{"compound": "monoclinic TiRuO4", "space_group": "P21/c", "method": "PBEsol", "average volume per atom [Å³/atom]": 10}